gamma-Si$_3$N$_4$ (Fd$\bar{3}$m, No. 227), at 8 GPa | revPBE | mean electron effective mass: 0.38 m_e; vs measured: Si3N4 (amorphous): electron mass 0.5 m_e (film, approximate value)
CdCuO$_2$ (R3m, No. 160) | GGA-PBE | density of states within about 0.2 eV of the Fermi level: 0.808 states/eV per atom | mean Fermi velocity: 1.810 10⁵ m/s | spin polarisation near the Fermi level: -34.59 % | largest spin moment on one atom: 0.294 μB
Sm$_2$Mn$_6$Fe$_{11}$C$_3$ (R$\bar{3}$m, No. 166) | GGA-PBE | volume: 12.3 Å³/atom
ordered Ni$_3$Ge$_{0.5}$Si$_{0.5}$ (P4/mmm, No. 123), -2% (001) biaxial strain | GGA-PBEsol (remark: doubtful) | density of states within about 0.2 eV of the Fermi level: 0.441 states/eV per atom
AgBi$_2$S$_3$Br (P2$_1$/m, No. 11), uniaxial [100] strain of +2.4%, laterally clamped | MS2 | mean electron effective mass: 0.29 m_e
Al$_3$B$_5$N$_8$ (P3m1, No. 156) | r²SCAN+rVV10 | calculated band gap: 0.00 eV
CsLiNb2Se6 (R32) | revPBE (remark: doubtful: it includes the strain energy of another functional's geometry) | formation energy: -0.63 eV/atom
MoN (C2/m, No. 12) | r²SCAN+D3(BJ) (remark: doubtful: the average over energy may be far from the value at the Fermi level itself, and can even change the other way) | density of states within about 0.2 eV of the Fermi level: 0.469 states/eV per atom